Computed values

Formula & Symmetry & Theory & Result \\
\hline
zinc scandium selenide ZnSc₆Se₅ & #12 & r2SCAN & shortest Zn–Sc bond length 2.63 angstrom; shortest Sc–Se bond length 2.74 angstrom \\
lead iridium oxide Pb₃IrO₇ & #63 & r2SCAN & shortest Ir–O bond length 1.96 angstrom; shortest Pb–O bond length 2.15 angstrom \\
strontium aluminum titanium oxide Sr₃Al₂TiO₉ & #164 & r2SCAN & shortest Al–O bond length 1.90 angstrom; shortest Ti–O bond length 1.95 angstrom; shortest Sr–O bond length 2.71 angstrom \\
Co2FeSi & Fm-3m & r2SCAN & shortest Co–Fe bond length 2.43 angstrom; shortest Co–Si bond length 2.43 angstrom \\
barium thallium antimonide Ba₃Tl₄Sb₄ & #71 & r2SCAN+rVV10 & shortest Tl–Sb bond length 3.02 angstrom; shortest Ba–Sb bond length 3.60 angstrom \\
C₇H₁₀NO₅P & #2 & r2SCAN+rVV10 & shortest H–O bond length 1.01 angstrom; shortest H–N bond length 1.04 angstrom; shortest C–H bond length 1.08 angstrom; shortest C–O bond length 1.22 angstrom; first-neighbor distance r(C–C) 1.39 angstrom; shortest H–P bond length 1.40 angstrom \\
Sc6Fe2Au & Immm & r2SCAN & first-neighbor distance r(Fe–Fe) 2.17 angstrom; shortest Sc–Fe bond length 2.62 angstrom; shortest Sc–Au bond length 2.85 angstrom \\
chromium iron arsenide CrFe₂As₆ & #10 & r2SCAN & shortest Fe–As bond length 2.36 angstrom; shortest Cr–As bond length 2.48 angstrom \\
W-Fe-Ru compound WFeRu₂ & #123 & r2SCAN & shortest Fe–Ru bond length 2.65 angstrom; shortest W–Ru bond length 2.65 angstrom \\
rubidium lead plutonium oxide RbPb₂PuO₆ & #146 & r2SCAN+U & shortest Pu–O bond length 2.01 angstrom; shortest Pb–O bond length 2.40 angstrom; shortest Rb–O bond length 2.72 angstrom \\
Mn-Pt-Cu compound MnPt₂Cu & #139 & r2SCAN & shortest Mn–Pt bond length 2.68 angstrom; shortest Pt–Cu bond length 2.68 angstrom \\
Na2Fe2Br7 & P1 & r2SCAN+U+rVV10 & shortest Fe–Br bond length 2.33 angstrom; shortest Na–Br bond length 2.84 angstrom \\
strontium europium silver antimonide SrEuAg₂Sb₂ & #164 & r2SCAN+rVV10 & shortest Ag–Sb bond length 2.74 angstrom; shortest Eu–Ag bond length 3.39 angstrom; shortest Sr–Sb bond length 3.48 angstrom \\
Mg-Ni-Ag compound Mg₅NiAg₆ & #71 & r2SCAN & shortest Ni–Ag bond length 2.68 angstrom; shortest Mg–Ag bond length 2.77 angstrom \\
Sc-Pt-Ga compound ScPtGa₂ & #63 & r2SCAN & shortest Pt–Ga bond length 2.55 angstrom; shortest Sc–Pt bond length 2.80 angstrom \\
lanthanum aluminum silicide La₃Al₂Si₂ & #12 & r2SCAN & shortest Al–Si bond length 2.50 angstrom; first-neighbor distance r(Si–Si) 2.50 angstrom; shortest La–Si bond length 3.14 angstrom; shortest La–Al bond length 3.18 angstrom \\
AgPH₂S₄ & #1 & r2SCAN & shortest H–S bond length 1.35 angstrom; shortest P–S bond length 1.97 angstrom; shortest Ag–S bond length 2.51 angstrom \\
MgW4O12 & P-42m & r2SCAN+U & shortest W–O bond length 1.89 angstrom; shortest Mg–O bond length 2.22 angstrom \\
potassium mercury uranium chloride K₂HgUCl₆ & #146 & r2SCAN+U & shortest U–Cl bond length 2.64 angstrom; shortest K–Cl bond length 3.14 angstrom; shortest Hg–Cl bond length 3.63 angstrom \\
K2Pd2Tl & R-3m & r2SCAN+rVV10 & shortest Pd–Tl bond length 2.72 angstrom; shortest K–Pd bond length 3.10 angstrom \\
Na-Li-Au compound Na₂LiAu₃ & #194 & r2SCAN & shortest Li–Au bond length 2.69 angstrom; first-neighbor distance r(Na–Na) 3.11 angstrom \\
C₁₀H₁₀N₂O₇S₂Zn₂ & #15 & r2SCAN+rVV10 & shortest H–O bond length 0.97 angstrom; shortest H–C bond length 1.08 angstrom; shortest N–C bond length 1.34 angstrom; first-neighbor distance r(C–C) 1.38 angstrom; shortest O–S bond length 1.53 angstrom; shortest Zn–O bond length 1.94 angstrom \\
Al₂Cd₃Si₃O₁₂ garnet & - & r2SCAN & shortest Si–O bond length 1.65 angstrom; shortest Al–O bond length 1.91 angstrom; shortest Cd–O bond length 2.32 angstrom \\
Ti-Rh-Au compound Ti₃Rh₄Au & #166 & r2SCAN & shortest Ti–Rh bond length 2.44 angstrom; shortest Rh–Au bond length 2.78 angstrom \\
magnesium palladium arsenide Mg₂Pd₈As & #123 & r2SCAN & shortest Pd–As bond length 2.48 angstrom; shortest Mg–Pd bond length 2.79 angstrom; first-neighbor distance r(Pd–Pd) 2.79 angstrom \\
HfZrRh2 & Cmcm & r2SCAN & shortest Hf–Rh bond length 2.68 angstrom; shortest Zr–Rh bond length 2.71 angstrom \\
Zr-Nb-V compound Zr₃NbV₈ & #160 & r2SCAN & first-neighbor distance r(V–V) 2.56 angstrom; shortest Zr–V bond length 2.97 angstrom; shortest Nb–V bond length 2.99 angstrom \\
cesium tin chloride Cs₃Sn₂Cl₇ & #139 & r2SCAN+rVV10 & shortest Sn–Cl bond length 2.76 angstrom; shortest Cs–Cl bond length 3.39 angstrom \\
Cu₂Ca₃O₄Br₂ & #139 & r2SCAN+U+rVV10 & shortest Cu–O bond length 1.92 angstrom; shortest Ca–O bond length 2.45 angstrom; shortest Cu–Br bond length 2.95 angstrom \\
Y-Cu-Ga compound Y₂Cu₂Ga & #65 & r2SCAN & first-neighbor distance r(Cu–Cu) 2.49 angstrom; shortest Cu–Ga bond length 2.67 angstrom; shortest Y–Cu bond length 2.90 angstrom \\
BaPdGe3 & Cmcm & r2SCAN & shortest Pd–Ge bond length 2.55 angstrom; shortest Ba–Ge bond length 3.46 angstrom \\
YMgSe2 & R3m & r2SCAN & shortest Mg–Se bond length 2.71 angstrom; shortest Y–Se bond length 2.93 angstrom \\